Computed values

We ran r²SCAN+U on CaMg<sub>14</sub>FeO<sub>16</sub> [Pmmm, orthorhombic] and found that its shear modulus is 122 GPa and its Young's modulus is 291 GPa.